DFT results

- Al2TeO6 (P42/mnm), interstitial F: r²SCAN, against HSE06's band edges defect's donor level, below the conduction-band bottom 2.09 eV, defect's deepest level, from the nearer band edge 2.09 eV
- Ru2ZrAl (P4/mmm), (001) surface: r²SCAN surface energy 2.52 J/m²
- WSb11As12Te36 (Pm): r²SCAN+rVV10 formation energy -0.03 eV per atom
- VO2F (P21/c), no spin: r²SCAN+U+rVV10 volume 12.3 Å³ per atom
- Ta3O2 (P4/mmm): r²SCAN bulk modulus 235 GPa
- LuNaP2S6 (C2): r²SCAN+rVV10 calculated least direct gap 2.97 eV
- Mg3Ga6As8 (P-42m): r²SCAN volume 23.1 Å³ per atom
- GaPtCu2(111) (P4/mmm), sites: 1: RPA, on RPBE's structures adsorption energy of H in the RPA -0.38 eV
- ordered RuGe0.25Si0.75 (R3), Va_Si^×, Si-rich: r²SCAN formation energy 2.91 eV
- ordered Zr0.5Ti0.5Zn2(100) (F-43m): r²SCAN work function 3.99 eV
- Hf2LuB6(10-12) (R-3m): r²SCAN work function 3.68 eV
- NbS3 (P21/m): r²SCAN+rVV10 volume 18.6 Å³ per atom
- AuLi2GeTe4 (I-42m): r²SCAN+rVV10 bulk modulus 32 GPa
- MoV2CrN5 (P63mc): r²SCAN density 6.75 g/cm³, cohesive energy 5.53 eV/atom, states at Fermi level 0.277 per eV per atom
- MgBe3(CO3)4 (C2): r²SCAN+rVV10 magnetic moment 0.00 μB per atom
- GaRh4GeAs2(011) (Pm): RPBE adsorption energy of CO by RPBE -0.97 eV
- CuTi5Sb3 (P63/mcm): r²SCAN shear modulus 77 GPa, Young's modulus 192 GPa
- TaAlSrBaO6 (P63/mmc): r²SCAN density 6.94 g/cm³, energy above competing phases 42 meV/atom, cohesive energy 6.54 eV/atom
- LiNb6O12 (P-1): r²SCAN (remark: the magnetic order is undecided) magnetic moment 0.01 μB per atom
- TlTi11Ge11TaO48 (Amm2): r²SCAN density 5.61 g/cm³, energy above competing phases 34 meV/atom
- As2P2S7(100) (P21/c): r²SCAN+rVV10 surface energy 0.14 J/m²
- NbTlO3 (Amm2): HSE calculated least direct gap 2.71 eV
- MoZrN2 (Pnma): r²SCAN magnetic moment 0.00 μB per atom
- Al13Ga8Mg2Sr8Li8SiN31 (P1): HSE calculated band gap 3.29 eV